Task: estimate the r2SCAN result for Ge6Si5C3 (Cm, No. 8) (6 GPa).
Answer: density of states within about 0.4 eV of the Fermi level 0.057 states/eV per atom